Crystal; Case; Theory; Remark; Free energy rise between the two structures that determine the ωB97M-V barrier (25 °C) [kJ mol⁻¹]
aqueous cleavage of the Si-H bond of Si-H at a corner of a ten-atom cage cut from silicon and capped with H, as on a (111) face (a cluster model of silicon) by water; associative reaction in pure water with 3 more waters included explicitly; B3LYP-D4/C-PCM; this method missed its lab check; 160.4
aqueous oxidation of the Si-H bond of Si-H at a corner of a ten-atom cage cut from silicon and capped with H, as on a (111) face (a cluster model of silicon) by peracetic acid; extra explicit H2O: 3, etchant: 1 mol/L, mechanism: one-step oxidation; B3LYP-D4/C-PCM; "this method missed its lab check; B3LYP-D4 and ωB97M-V disagree, so the saddle may be misplaced"; 97.8
the aqueous oxidation of the Ge-H bond of GeH(GeH3)2-H (a cluster model of germanium) by H2O2 with HCl; 3 further explicit waters, etchant at 1 mol/L, its parts already together, one-step oxidation; B3LYP-D4/C-PCM; "this method missed its lab check; B3LYP-D4 and ωB97M-V disagree, so the saddle may be misplaced; ωB97M-V's barriers for Ge and SiGe are far above those from measured etch rates"; 96.0
H3PO4-mediated Si–O bond scission in the SiO2 model cluster Si(OSiH3)2(OH)-OSiH3 in water; 3 additional explicit H₂O, etchant at 1 mol L⁻¹, associative reaction path; B3LYP-D4/C-PCM; this method missed its lab check; 70.7
NbO(OH)2-NHNbO(OH)2 + OH⁻ reaction in water (Nb–N cleavage, cluster model of an oxidized Nb nitride surface); hydrolysis reaction, 3 additional explicit waters, etchant concentration 1 mol/L; B3LYP-D4/C-PCM; "this method missed its lab check; the metal has fewer neighbors than in many solids, so may react far more easily than its film; the metal may hold too few waters; ωB97M-V's barriers on metals are below measured ones; forms with a further bridge, which can be much lower, were left out"; 45.4
the aqueous cleavage of the Si-H bond of Si(OH)2F-H by HF2⁻; 3 further explicit waters, etchant at 1 mol/L, associative path; B3LYP-D4/C-PCM; this method missed its lab check; 70.6
aqueous cleavage of the Si-C bond of Si(OH)3-C2H5 (a cluster model of a low-k film, as made or after a plasma) by OH⁻; 3 additional explicit H₂O, etchant at 1 mol L⁻¹, associative reaction path; B3LYP-D4/C-PCM; this method missed its lab check; 167.2
the aqueous cleavage of the Si-N bond of Si(NH2)3-NHCH3 (a cluster model of SiCN) by HF; 3 further explicit waters, etchant at 1 mol/L, associative path; B3LYP-D4/C-PCM; "this method missed its lab check; ωB97M-V's Si-N barriers are far below those from measured etch rates"; 19.1
the aqueous cleavage of the Si-N bond of Si(NH2)3-NHSiH3 (a cluster model of silicon nitride) by NH2O⁻; 3 further explicit waters, etchant at 1 mol/L, associative path; B3LYP-D4/C-PCM; "this method missed its lab check; ωB97M-V's Si-N barriers are far below those from measured etch rates"; 73.9
oxidation of the Ge–H bond in the SiGe cluster model Ge(SiH3)2F–H by H2O2 in aqueous solution; 3 more waters included explicitly, 1 mol dm⁻³ etchant, oxidation proceeds stepwise; B3LYP-D4/C-PCM; "this method missed its lab check; ωB97M-V's barriers for Ge and SiGe are far above those from measured etch rates"; 126.6
the aqueous cleavage of the Si-O bond of Si(CH3)3-OSi(CH3)3 by acid hydrolysis with H3O⁺; 3 further explicit waters, etchant at 1 mol/L, direct path with no adduct; B3LYP-D4/C-PCM; "this method missed its lab check; a structure keeps a stray imaginary mode; probably too high, as the hydronium must stay beside the bond"; 94.6
Si nitride Si-N bond cleavage by OH⁻ (Si(OH)3-NHSiH3 cluster, aqueous phase); 3 additional explicit H₂O, etchant at 1 mol L⁻¹, associative reaction path; B3LYP-D4/C-PCM; "this method missed its lab check; ωB97M-V's Si-N barriers are far below those from measured etch rates"; 75.8
aqueous oxidation of the Si-Si bond of Si(SiH3)(NH2)(OH)-SiH3 (a cluster model of silicon with nitrogen) by H2O2; 3 more waters included explicitly, 1 mol dm⁻³ etchant, oxidation proceeds stepwise; B3LYP-D4/C-PCM; this method missed its lab check; 60.7
aqueous cleavage of the Si-O bond of SiH(SiH3)2-OH (a cluster model of silicon) by HF2⁻; 3 additional explicit H₂O, etchant at 1 mol L⁻¹, associative reaction path; B3LYP-D4/C-PCM; this method missed its lab check; 61.4
aqueous cleavage of the Sn-O bond of Sn(CH3)(OH)2-OSn(OH)2CH3 (a cluster model of a tin-oxo resist) by H2PO4⁻; 3 additional explicit H₂O, etchant at 1 mol L⁻¹, path starting with binding of the new group at the metal center; B3LYP-D4/C-PCM; "this method missed its lab check; the metal has fewer neighbors than in many solids, so may react far more easily than its film; the metal may hold too few waters; ωB97M-V's barriers on metals are below measured ones; forms with a further bridge, which can be much lower, were left out"; 39.2
OH⁻ attack on the germanium model cluster GeH2(GeH3)-H in water with cleavage of the Ge–H bond; 3 additional explicit water molecules, 1 M etchant, direct pathway without adduct formation; B3LYP-D4/C-PCM; "this method missed its lab check; rough, as its top isn't a saddle; ωB97M-V's barriers for Ge and SiGe are far above those from measured etch rates"; 145.0